First-principles data

## HfZr$_3$CN$_3$ (R3m), neutral native C interstitial, 32-atom cell
r²SCAN results
DOS near E$_F$ (about ±0.4 eV): 0.275 states/eV per atom

## Ba2TiSnO6 (Fm-3m)
rigid-ion Morse (force field) results
θ$_D$ from the mean sound velocity: 507.9 K

## SnBiSbS$_4$ (R3m), sheet, 2 layers
rev-vdW-DF2 results
remark: doubtful
VBM depth below vacuum: 5.99 eV

## ordered Ge$_{0.25}$Si$_{0.75}$ (R3m), under +1.5% of biaxial strain in the (0001) plane ({111} on the underlying cubic axes)
PBE results
a-axis lattice constant: 3.978 Å
unit-cell edge length c: 19.03 Å

## In$_3$PAsSb (P3m1), (11-20)-oriented surface, 8.7 Å film
SevenNet-0 (machine-learned potential) results
γ$_{surf}$: 0.35 J/m²

## Fe3MnPtNi (P4mm)
LDA results
remark: doubtful
net magnetization: 1.01 μB/atom

## Ti4NbRu5 (P4/m), (101) surface, 8.4 Å film
LDA results
remark: doubtful: it includes the strain energy of another functional's geometry
γ$_{surf}$: 3.32 J/m²

## Cd$_2$PCl (R3m)
r²SCAN results
a-axis lattice constant: 4.320 Å
unit-cell edge length c: 20.80 Å
crystal density: 4.317 g cm⁻³
average nearest-neighbor distance: 2.537 Å
shortest nearest-neighbor distance: 2.442 Å